Simulation summary

Formula; Functional; Remark; ΔE_elec of reaction [eV]; Free energy change of the reaction at 200 °C, 1 bar of each gas [eV]; Free energy change of the reaction at 300 °C, 1 bar of each gas [eV]; Free energy change of the reaction at 400 °C, 1 bar of each gas [eV]
reaction 2 MoOF4(g) + 3/2 CH3OH(g) → Mo(s) + MoO2F2(g) + 3/2 CO(g) + 6 HF(g); optB88-vdW//rev-vdW-DF2; this method missed its lab check, putting depositions too far uphill; 4.74; 1.13; 0.45; -0.24